Simulation summary

| crystal | space group | case | functional | remark | result |
|---|---|---|---|---|---|
| diamond-cubic Ge | - | tantalum on a lattice site (Ta_Ge), charge state -1, 2 unpaired electrons, free-carrier scattering neglected, defect concentration 1 × 10²⁰ cm⁻³ | HSE06 (partly with r²SCAN force constants) + T-matrix and Boltzmann transport | the same calculation in r2SCAN missed its lab check on dopants that give free carriers; leaves out scattering by the defect's spin or reorientation; from a small supercell, whose images affect the defect strongly | phonon thermal conductivity at 300 K with the defect's mass mismatch but unchanged force constants 45.4 W/m-K; phonon thermal conductivity at 300 K with defect-induced force-constant changes but no mass difference 40.7 W/m-K |
| alpha-cristobalite SiO2 (101) surface carrying 4.9 × 10¹⁴ single silanols/cm² | - | band of the Si-O stretch of OH bonded to Hf and Si (mixed with the motion of the slab's own bonds; one mode per cell) at the reacting site before the step Hf-O-H* + SiCl4 → Hf-O-SiCl3* + HCl (earlier: HfCl4 binds at O-H and loses Cl as HCl, then H2O replaces the grafted group's Cl with OH, releasing HCl (three times)), cell area 1.6 nm² | r²SCAN+rVV10 | not checked against measurements | IR intensity per cell with the field normal to the surface 33 km/mol |
| protolytic elimination of HCl from WOCl4 + HI to form WOCl3I in the gas phase | - | - | PW6B95-D3(BJ)//ωB97X-D3(BJ) | the same calculation in ωB97M-V missed its lab check on transition metals' reaction enthalpies | H(products) − H(reactants) at 298 K 5.5 kJ/mol |
| O adsorbed on clean W(110), coverage 14.2 nm⁻² | - | reaction O(g) → O(surface), 0.85 nm² surface cell | RPBE//r²SCAN+rVV10 | r2SCAN+rVV10 missed its lab check | mean energy of reaction for building up this coverage from zero -6.43 eV |
| RuAl | #221 | aluminum monovacancy (V_Al) | r²SCAN + defect scattering theory | not checked against measurements; it's magnetic in only some functionals | specific residual resistivity (dilute limit) 9.04 μΩ cm per at.% |
| transformation of H3PO4 plus SiH3(NHSiH3) into SiH3(NH2) plus P(O)(OH)2(OSiH3) under aqueous conditions | - | 1 mol dm⁻³ in pure water, undissociated forms, no explicit solvent | LC-ωPBE-D3(BJ)/SMD//B3LYP-D4 | checked against only a few measurements | ΔG_rxn at 25 °C -25.8 kJ/mol |
| reaction AlH2(N(CH3)3)* → AlH(N(CH3)3)* + H* on Al-terminated θ-CuAl2(001) | - | - | rev-vdW-DF2 | this method puts whole depositions too far uphill | ΔE_r (each adsorbed species calculated separately) 0.28 eV |
| sublimation 1/2 Ir2(cod)2(OEt)2(s) → IrC10H17O(g) | - | P2/c molecular crystal with 2 formula units in the primitive unit cell | rev-vdW-DF2 | this method missed its lab check on differences between like compounds; this functional's sublimation energies depend on the pseudopotentials | sublimation energy excluding zero-point and thermal contributions 215.7 kJ/mol; ΔH_sub(298 K) estimated as ΔE_static − 2RT 210.7 kJ/mol |
| interstitial H near the interface of amorphous HfO2 on amorphous InGaZn4O7 | - | 5.8 Å into the amorphous InGaZn4O7 from interface 1, bonded to 1 O at charge +1, bonded to 1 In at charge -1 | TASK | one site in one model; one charge is only metastable; the glass itself may hold the carrier; the same calculation in HSE06 missed its lab check | (+1/-1) charge transition level above the VBM of amorphous InGaZn4O7 2.35 eV |
| gas-phase protolytic ligand exchange between Al(CH3)3 and CH3CH(CH3)OH forming Al(CH3CH(CH3)O)(CH3)2 and CH4 | - | - | transition-state theory with Eckart tunneling on ωB97M-V//ωB97X-D3(BJ) | this method missed its lab check on rates; overstated, as the saddle lies below the reactants | high-pressure-limit log₁₀(reaction efficiency per collision) at 100 °C -3.0; high-pressure-limit log₁₀(reaction efficiency per collision) at 200 °C -3.6; high-pressure-limit log₁₀(reaction efficiency per collision) at 300 °C -4.0; high-pressure-limit log₁₀(reaction efficiency per collision) at 400 °C -4.2 |
| gas-phase reaction In(NEt2)3 → In(NEt2)2 + NEt2 | - | - | PBE0-D3(BJ) | - | R(In-N_LG) in the reactant, LG = leaving group 2.055 Å; total Wiberg-Mayer bond order to the dissociating ligand 0.81; relaxed force constant of the bond that breaks 213 N/m; Bader charge of the leaving ligand in the reactant -0.53 e; electronic dissociation energy with fragments kept at their geometries in the reactant 236 kJ/mol |
| bare Co(0001) slab | - | surface Co atom (bonded to 9 Co, and to F of the adsorbate; 0.1 Å above the adsorbate-free surface's top heavy atom; one of 3 alike) beside intact adsorbed MoF6, coverage 1.19 × 10¹⁴ cm⁻² | r²SCAN ΔSCF on r²SCAN+rVV10 geometries | its lab check passed, but had no case like this; at best metastable, as a reacted form is lower; about the mean of a spin-split line | Co 2p3/2 binding energy shift relative to the substrate peak -0.15 eV; initial-state component of the Co 2p3/2 binding energy shift with respect to the substrate line -0.19 eV; ΔBE_final(Co 2p3/2) vs. substrate peak 0.04 eV |
| a-Si3N4 with 4.3 NH2/nm² and 4.3 NH/nm² | - | reaction [CH3O3S]* + Mo(CO)6 → [CH3O3S]Mo(CO)5* + CO at a full inhibitor layer of methanesulfonic acid (bound by MeSO3H + NH2* → CH3SO3* + NH3; 3.4 per nm²), less one molecule per cell,, 1.16 nm² supercell, gas pressure 10 Pa | transition-state theory on r²SCAN+rVV10 | not checked against measurements; its edge-sharing tetrahedra may be unusually reactive; one patch of a glass that a learned potential made; the slab has a lower form; with estimated vibrations | E_a(from adsorbed state, 250 °C) in the Arrhenius rate law 1.59 eV; log10(A / s⁻¹) for the reaction from the adsorbed state at 250 °C 12.8; log10 k_fwd (k_fwd in s⁻¹, adsorbed reactant) at 250 °C -2.5; common logarithm of the rate coefficient for the reverse process (per second) at 250 °C 10.2; base-10 logarithm of the reactive sticking coefficient, 250 °C -13.3 |
| Cu(111) (clean surface) | - | reaction SiH(NMe2)3 → Si(NMe2)3* + H* (SiH(NMe2)3 = tris(dimethylamino)silane), 0.88 nm² supercell | RPBE//r²SCAN+rVV10 | r2SCAN+rVV10 missed its lab check on barriers | E_TS − E_IS, with the adsorbed state as initial state (IS) 0.27 eV; transition-state level, with the zero of energy at the separated reactants 1.45 eV |
| polar orthorhombic (Pca21) Hf0.5Zr0.5O2 with Sb on 12.5% of the cation sites and compensating vacancies on 3.12% of the O sites | - | zero external stress, single Hf14Zr14Sb4O62 SQS cell, lowest-lying free (unconstrained) switching path found, 32-f.u. cell | r2SCAN | not checked against measurements | activation barrier for ferroelectric switching 34.1 meV per formula unit |
| bixbyite In2O3 | #206 | indium-site manganese (Mn_In), substituting at Wyckoff site 24d with 6 O around it at a mean 2.19 Å, best-case growth environment for doping, Mn and In chemical potentials -2.98 and -2.22 eV versus their elemental reservoirs | r²SCAN with HSE06 band edges | a lower state may be missing; the defect may not keep this charge in a larger cell; an unsure finite-size correction; not checked against measurements | defect formation energy at the valence band maximum (q = +4) -1.41 eV |